Simulation summary

BaNi₂PAs in P4mm, +1.6% uniaxial strain along [110]; MACE-MPA-0 (machine-learned potential); energy relative to the unstrained structure 1.251 meV atom⁻¹; axial stress under uniaxial loading (tensile positive) 1.294 GPa
SiGe in Pmma, +1% biaxial strain in the (001) plane; GFN1-xTB (tight binding); energy relative to the unstrained structure 1.644 meV atom⁻¹; mean in-plane stress (negative in compression) 1.129 GPa
MgCu2-type BaPd₂, +2.4% biaxial strain in the (001) plane; r2SCAN; energy relative to the unstrained structure 5.752 meV atom⁻¹; mean in-plane stress (negative in compression) 1.847 GPa
Mg4HfTiO8 in P2221, +1.6% biaxial strain in the (001) plane; SevenNet-0 (machine-learned potential); energy relative to the unstrained structure 3.396 meV atom⁻¹; mean in-plane stress (negative in compression) 2.902 GPa